Relaxed structures from a DFT study of Mo(CO)6 adsorbed on hydroxylated monoclinic HfO2(001), with 7.6 bridging OH per nm²

They can include metastable forms and reference structures, such as a clean host or a free molecule. Learned potentials proposed many of the starting structures, and made any amorphous part.

A slab (C6H16Hf32MoO78), relaxed in r2SCAN+rVV10 with the first 36 atoms held:
133
Lattice="10.179 0 0 0 10.3684 0 0 0 32" pbc="T T F"
H 3.292 1.962 5
H 8.381 1.962 5.001
H 3.289 7.146 5
H 8.379 7.145 5
O 3.831 1.323 5.473
O 8.92 1.323 5.473
O 3.829 6.508 5.472
O 8.919 6.507 5.472
H 0.565 0.193 5.641
H 5.654 0.192 5.641
H 0.564 5.377 5.64
H 5.653 5.374 5.643
O 4.339 3.885 5.775
O 9.429 3.885 5.775
O 4.34 9.069 5.774
O 9.429 9.069 5.774
O 1.188 0.791 6.1
O 6.277 0.791 6.099
O 1.187 5.975 6.099
O 6.276 5.973 6.1
Hf 2.993 4.966 6.691
Hf 8.083 4.966 6.691
Hf 2.994 10.15 6.691
Hf 8.083 10.15 6.691
Hf 5.069 2.405 6.925
Hf 10.159 2.406 6.925
Hf 5.069 7.59 6.924
Hf 10.158 7.59 6.924
O 1.733 3.438 7.218
O 6.823 3.437 7.218
O 1.733 8.621 7.218
O 6.823 8.621 7.218
O 3.591 1.225 8.029
O 8.681 1.225 8.029
O 3.591 6.409 8.028
O 8.681 6.409 8.028
O 4.033 3.887 8.312
O 9.123 3.887 8.312
O 4.033 9.071 8.313
O 9.124 9.072 8.312
O 0.815 1.642 8.835
O 5.904 1.643 8.835
O 0.815 6.827 8.834
O 5.904 6.828 8.835
Hf 2.463 2.772 9.203
Hf 7.552 2.771 9.202
Hf 2.462 7.956 9.203
Hf 7.553 7.955 9.202
Hf 4.699 0.217 9.655
Hf 9.79 0.217 9.656
Hf 4.698 5.402 9.655
Hf 9.789 5.401 9.655
O 1.296 4.256 9.949
O 6.385 4.257 9.946
O 6.389 9.445 9.943
O 1.298 9.442 9.95
O 3.13 1.327 10.597
O 8.219 1.326 10.598
O 3.128 6.512 10.598
O 8.22 6.511 10.595
O 3.621 3.839 10.876
O 8.71 3.838 10.876
O 3.623 9.023 10.881
O 8.714 9.022 10.877
O 0.363 0.904 11.536
O 5.451 0.901 11.533
O 0.364 6.09 11.532
O 5.448 6.085 11.534
Hf 2.056 4.949 11.822
Hf 7.143 4.948 11.818
Hf 2.059 10.134 11.825
Hf 7.143 10.128 11.818
Hf 4.287 2.399 12.272
Hf 9.371 2.397 12.271
Hf 4.286 7.583 12.274
Hf 9.382 7.585 12.272
O 0.851 3.513 12.629
O 5.948 3.509 12.628
O 0.867 8.692 12.631
O 5.961 8.674 12.612
O 2.711 1.286 13.17
O 7.794 1.277 13.171
O 2.712 6.468 13.175
O 7.808 6.462 13.166
O 8.256 3.942 13.437
O 3.169 3.951 13.436
O 8.266 9.128 13.44
O 3.18 9.14 13.451
O 4.99 1.765 14.262
O 10.071 1.762 14.269
O 5.002 6.937 14.27
O 10.097 6.94 14.272
Hf 1.669 2.758 14.54
Hf 6.761 2.757 14.542
Hf 1.683 7.948 14.549
Hf 6.769 7.931 14.534
Hf 3.739 0.228 14.81
Hf 8.836 0.208 14.789
Hf 3.748 5.394 14.796
Hf 8.846 5.389 14.784
O 5.577 4.398 15.34
O 0.477 9.576 15.341
O 5.589 9.594 15.289
O 0.485 4.396 15.351
O 2.319 1.259 15.697
O 7.464 1.266 15.716
O 2.399 6.473 15.721
O 7.506 6.465 15.711
H 6.216 10.247 15.673
H 1.109 5.006 15.798
H 6.196 5.009 15.791
H 1.096 10.216 15.759
O 2.931 3.824 15.986
O 8.017 3.829 15.992
O 2.942 9.03 16.015
O 8.007 9.011 15.999
H 8.574 3.19 16.443
H 3.489 8.347 16.415
H 8.596 8.356 16.384
H 3.476 3.192 16.463
O 4.769 1.451 17.271
O 5.343 7.457 17.615
C 5.227 0.789 18.092
C 5.645 8.344 18.271
O 8.956 0.191 18.402
C 7.903 10.308 18.758
Mo 6.012 9.94 19.509
C 4.136 9.654 20.289
O 3.088 9.506 20.716
C 6.252 1.169 20.783
C 6.827 8.656 20.91
O 6.362 2.057 21.49
O 7.279 7.941 21.673

A slab (C6H16Hf32MoO78), relaxed in r2SCAN+rVV10 with the first 36 atoms held:
133
Lattice="10.179 0 0 0 10.3684 0 0 0 32" pbc="T T F"
H 3.292 1.962 5
H 8.381 1.962 5.001
H 3.289 7.146 5
H 8.379 7.145 5
O 3.831 1.323 5.473
O 8.92 1.323 5.473
O 3.829 6.508 5.472
O 8.919 6.507 5.472
H 0.565 0.193 5.641
H 5.654 0.192 5.641
H 0.564 5.377 5.64
H 5.653 5.374 5.643
O 4.339 3.885 5.775
O 9.429 3.885 5.775
O 4.34 9.069 5.774
O 9.429 9.069 5.774
O 1.188 0.791 6.1
O 6.277 0.791 6.099
O 1.187 5.975 6.099
O 6.276 5.973 6.1
Hf 2.993 4.966 6.691
Hf 8.083 4.966 6.691
Hf 2.994 10.15 6.691
Hf 8.083 10.15 6.691
Hf 5.069 2.405 6.925
Hf 10.159 2.406 6.925
Hf 5.069 7.59 6.924
Hf 10.158 7.59 6.924
O 1.733 3.438 7.218
O 6.823 3.437 7.218
O 1.733 8.621 7.218
O 6.823 8.621 7.218
O 3.591 1.225 8.029
O 8.681 1.225 8.029
O 3.591 6.409 8.028
O 8.681 6.409 8.028
O 4.033 3.887 8.313
O 9.124 3.887 8.313
O 4.034 9.072 8.311
O 9.123 9.072 8.312
O 0.816 1.643 8.834
O 5.904 1.643 8.835
O 0.815 6.826 8.834
O 5.904 6.828 8.835
Hf 2.462 2.772 9.204
Hf 7.552 2.771 9.202
Hf 2.462 7.956 9.202
Hf 7.552 7.955 9.202
Hf 4.698 0.217 9.656
Hf 9.789 0.218 9.655
Hf 4.7 5.402 9.655
Hf 9.79 5.402 9.656
O 6.389 4.261 9.944
O 1.296 9.441 9.949
O 6.386 9.442 9.946
O 1.298 4.258 9.95
O 3.128 1.328 10.598
O 8.219 1.327 10.596
O 3.13 6.511 10.596
O 8.219 6.511 10.597
O 3.623 3.839 10.88
O 8.714 3.839 10.878
O 3.621 9.024 10.875
O 8.71 9.023 10.876
O 0.363 0.906 11.533
O 5.448 0.901 11.535
O 0.362 6.089 11.535
O 5.451 6.086 11.533
Hf 7.144 4.946 11.819
Hf 2.058 4.95 11.824
Hf 2.055 10.133 11.822
Hf 7.144 10.133 11.818
Hf 4.287 2.4 12.274
Hf 9.381 2.401 12.273
Hf 4.286 7.583 12.271
Hf 9.373 7.583 12.272
O 0.865 3.509 12.631
O 5.96 3.492 12.614
O 0.852 8.698 12.63
O 5.949 8.693 12.626
O 2.712 1.284 13.175
O 7.806 1.28 13.168
O 2.71 6.471 13.169
O 7.797 6.463 13.17
O 8.266 3.946 13.442
O 3.178 3.955 13.448
O 3.17 9.136 13.436
O 8.257 9.128 13.436
O 5 1.757 14.274
O 10.096 1.756 14.272
O 10.074 6.947 14.272
O 4.99 6.951 14.259
Hf 1.684 2.763 14.549
Hf 6.767 2.751 14.538
Hf 1.671 7.943 14.543
Hf 6.76 7.943 14.54
Hf 3.747 0.211 14.796
Hf 8.844 0.207 14.785
Hf 3.74 5.411 14.804
Hf 8.838 5.394 14.79
O 0.479 4.391 15.341
O 5.589 4.419 15.294
O 5.579 9.587 15.336
O 0.484 9.58 15.351
O 2.398 1.29 15.721
O 7.503 1.282 15.712
H 6.218 5.076 15.669
O 2.333 6.449 15.7
O 7.46 6.45 15.711
H 1.096 5.024 15.771
H 1.107 10.19 15.798
H 6.197 10.198 15.787
O 2.943 3.846 16.011
O 8.009 3.83 16.002
O 2.931 9.012 15.987
O 8.016 9.013 15.992
H 3.491 3.173 16.426
H 8.597 3.172 16.384
H 8.579 8.374 16.436
H 3.474 8.38 16.465
O 4.814 6.767 17.307
O 5.414 2.41 17.688
C 5.316 6.118 18.111
C 5.747 3.306 18.316
O 9.06 5.535 18.256
C 8.024 5.283 18.662
Mo 6.176 4.925 19.508
C 4.346 4.659 20.399
C 6.485 6.545 20.734
C 7.061 3.666 20.888
O 3.326 4.528 20.893
O 6.635 7.449 21.414
O 7.55 2.964 21.64

A slab (C6H16Hf32MoO78), relaxed in r2SCAN+rVV10 with the first 36 atoms held:
133
Lattice="10.179 0 0 0 10.3684 0 0 0 32" pbc="T T F"
H 3.292 1.962 5
H 8.381 1.962 5.001
H 3.289 7.146 5
H 8.379 7.145 5
O 3.831 1.323 5.473
O 8.92 1.323 5.473
O 3.829 6.508 5.472
O 8.919 6.507 5.472
H 0.565 0.193 5.641
H 5.654 0.192 5.641
H 0.564 5.377 5.64
H 5.653 5.374 5.643
O 4.339 3.885 5.775
O 9.429 3.885 5.775
O 4.34 9.069 5.774
O 9.429 9.069 5.774
O 1.188 0.791 6.1
O 6.277 0.791 6.099
O 1.187 5.975 6.099
O 6.276 5.973 6.1
Hf 2.993 4.966 6.691
Hf 8.083 4.966 6.691
Hf 2.994 10.15 6.691
Hf 8.083 10.15 6.691
Hf 5.069 2.405 6.925
Hf 10.159 2.406 6.925
Hf 5.069 7.59 6.924
Hf 10.158 7.59 6.924
O 1.733 3.438 7.218
O 6.823 3.437 7.218
O 1.733 8.621 7.218
O 6.823 8.621 7.218
O 3.591 1.225 8.029
O 8.681 1.225 8.029
O 3.591 6.409 8.028
O 8.681 6.409 8.028
O 4.034 3.887 8.312
O 9.124 3.887 8.312
O 4.034 9.071 8.312
O 9.124 9.072 8.312
O 0.815 1.642 8.835
O 5.904 1.644 8.835
O 0.815 6.826 8.834
O 5.904 6.828 8.836
Hf 2.463 2.772 9.203
Hf 7.552 2.771 9.202
Hf 2.462 7.955 9.203
Hf 7.552 7.955 9.203
Hf 4.7 0.217 9.655
Hf 9.79 0.217 9.656
Hf 4.698 5.402 9.655
Hf 9.789 5.402 9.655
O 1.295 4.256 9.95
O 6.386 4.259 9.946
O 1.298 9.442 9.949
O 6.389 9.444 9.945
O 3.13 1.327 10.597
O 8.22 1.326 10.596
O 3.129 6.512 10.598
O 8.219 6.511 10.596
O 3.62 3.84 10.876
O 8.711 3.839 10.876
O 3.624 9.023 10.88
O 8.714 9.022 10.879
O 0.362 0.904 11.536
O 5.452 0.901 11.533
O 0.363 6.09 11.533
O 5.449 6.085 11.536
Hf 2.055 4.948 11.822
Hf 7.144 4.949 11.818
Hf 2.057 10.133 11.823
Hf 7.146 10.131 11.819
Hf 4.285 2.398 12.27
Hf 9.375 2.4 12.272
Hf 4.288 7.585 12.274
Hf 9.381 7.584 12.274
O 0.853 3.513 12.632
O 5.949 3.507 12.623
O 0.864 8.691 12.63
O 5.96 8.679 12.617
O 2.708 1.284 13.17
O 7.801 1.28 13.168
O 2.714 6.467 13.174
O 7.805 6.465 13.169
O 3.17 3.949 13.437
O 8.257 3.945 13.436
O 3.177 9.136 13.446
O 8.268 9.131 13.443
O 4.99 1.765 14.258
O 10.076 1.763 14.276
O 5 6.944 14.277
O 10.096 6.938 14.273
Hf 1.675 2.758 14.546
Hf 6.759 2.76 14.537
Hf 1.685 7.944 14.548
Hf 6.766 7.939 14.541
Hf 3.741 0.224 14.801
Hf 8.84 0.211 14.791
Hf 3.748 5.394 14.795
Hf 8.843 5.391 14.787
O 5.582 4.405 15.332
O 0.483 9.571 15.337
O 5.588 9.606 15.301
O 0.483 4.394 15.353
O 2.35 1.271 15.706
O 7.449 1.261 15.702
O 2.399 6.472 15.721
O 7.5 6.467 15.713
H 6.218 10.268 15.666
H 1.106 5.004 15.8
H 6.199 5.018 15.782
H 1.094 10.194 15.786
O 2.933 3.832 15.988
O 8.017 3.825 15.992
O 2.943 9.028 16.008
O 8.014 9.015 16.003
H 8.591 3.189 16.427
H 3.49 8.367 16.442
H 8.6 8.353 16.381
H 3.475 3.199 16.467
O 4.886 1.721 17.361
O 5.573 7.781 17.847
O 9.245 0.542 18.018
C 5.473 1.118 18.141
C 5.95 8.696 18.418
C 8.239 0.314 18.511
Mo 6.468 10.363 19.512
C 6.869 1.673 20.626
C 4.727 10.126 20.574
C 7.474 9.17 20.865
O 7.074 2.612 21.241
O 3.76 10.01 21.169
O 8.031 8.503 21.603

A slab (C6H16Hf32MoO78), relaxed in r2SCAN+rVV10 with the first 36 atoms held:
133
Lattice="10.179 0 0 0 10.3684 0 0 0 32" pbc="T T F"
H 3.292 1.962 5
H 8.381 1.962 5.001
H 3.289 7.146 5
H 8.379 7.145 5
O 3.831 1.323 5.473
O 8.92 1.323 5.473
O 3.829 6.508 5.472
O 8.919 6.507 5.472
H 0.565 0.193 5.641
H 5.654 0.192 5.641
H 0.564 5.377 5.64
H 5.653 5.374 5.643
O 4.339 3.885 5.775
O 9.429 3.885 5.775
O 4.34 9.069 5.774
O 9.429 9.069 5.774
O 1.188 0.791 6.1
O 6.277 0.791 6.099
O 1.187 5.975 6.099
O 6.276 5.973 6.1
Hf 2.993 4.966 6.691
Hf 8.083 4.966 6.691
Hf 2.994 10.15 6.691
Hf 8.083 10.15 6.691
Hf 5.069 2.405 6.925
Hf 10.159 2.406 6.925
Hf 5.069 7.59 6.924
Hf 10.158 7.59 6.924
O 1.733 3.438 7.218
O 6.823 3.437 7.218
O 1.733 8.621 7.218
O 6.823 8.621 7.218
O 3.591 1.225 8.029
O 8.681 1.225 8.029
O 3.591 6.409 8.028
O 8.681 6.409 8.028
O 4.033 3.887 8.314
O 9.124 3.887 8.312
O 4.033 9.071 8.312
O 9.123 9.071 8.312
O 0.815 1.643 8.835
O 5.904 1.643 8.835
O 0.815 6.827 8.835
O 5.903 6.828 8.835
Hf 2.462 2.772 9.204
Hf 7.553 2.771 9.201
Hf 2.462 7.956 9.203
Hf 7.552 7.955 9.201
Hf 4.698 0.217 9.655
Hf 9.789 0.217 9.655
Hf 4.699 5.402 9.655
Hf 9.79 5.401 9.656
O 6.389 4.262 9.941
O 1.297 9.441 9.949
O 6.385 9.44 9.946
O 1.298 4.259 9.95
O 3.128 1.327 10.598
O 8.22 1.326 10.596
O 3.128 6.511 10.598
O 8.22 6.511 10.597
O 3.622 3.84 10.881
O 8.713 3.838 10.875
O 3.621 9.023 10.879
O 8.71 9.023 10.876
O 0.364 0.905 11.532
O 5.448 0.899 11.532
O 0.363 6.088 11.537
O 5.449 6.086 11.535
Hf 7.142 4.944 11.817
Hf 2.06 4.951 11.825
Hf 2.057 10.134 11.824
Hf 7.142 10.129 11.818
Hf 4.286 2.397 12.273
Hf 9.38 2.399 12.268
Hf 4.286 7.584 12.274
Hf 9.371 7.582 12.272
O 0.866 3.507 12.626
O 5.961 3.488 12.606
O 0.853 8.697 12.629
O 5.947 8.691 12.63
O 2.71 1.285 13.175
O 7.807 1.275 13.165
O 2.711 6.471 13.174
O 7.792 6.46 13.17
O 8.266 3.942 13.437
O 3.17 9.139 13.443
O 8.256 9.125 13.438
O 3.18 3.957 13.454
O 5.004 1.748 14.261
O 10.091 1.757 14.267
O 4.989 6.947 14.272
O 10.07 6.949 14.269
Hf 6.775 2.743 14.528
Hf 1.673 2.767 14.543
Hf 1.665 7.947 14.541
Hf 6.762 7.941 14.545
Hf 3.747 0.215 14.803
Hf 8.844 0.206 14.785
Hf 3.736 5.415 14.815
Hf 8.83 5.395 14.788
O 0.472 4.399 15.336
O 5.581 4.383 15.283
O 0.484 9.586 15.349
O 5.574 9.575 15.341
O 2.383 1.291 15.716
O 7.51 1.287 15.715
H 1.094 5.043 15.743
H 6.2 5.02 15.699
O 2.313 6.446 15.699
O 7.47 6.459 15.719
H 1.107 10.203 15.787
H 6.186 10.177 15.809
O 2.926 3.846 16.019
O 8.001 3.838 15.999
O 2.927 9.011 15.995
O 8.013 9.02 15.995
H 3.481 3.144 16.367
H 8.579 3.191 16.412
H 3.477 8.375 16.459
H 8.56 8.376 16.451
O 4.713 6.276 17.313
O 5.051 1.695 17.415
C 4.936 5.476 18.108
C 5.187 2.557 18.156
O 8.454 4.428 19.009
C 7.337 4.293 19.185
Mo 5.312 4.072 19.526
C 3.286 3.872 19.817
O 2.162 3.758 19.967
C 5.685 2.663 20.989
C 5.37 5.551 20.957
O 5.885 1.885 21.798
O 5.389 6.365 21.755
